Simulation summary

| Compound | Symmetry | System | Functional | Volume [A^3/atom] |
|---|---|---|---|---|
| CuAu-ordered GaInP2 | P-4m2 | +0.8% biaxial strain in the (001) plane | PET-OMat-S (machine-learned potential) | 23.7 |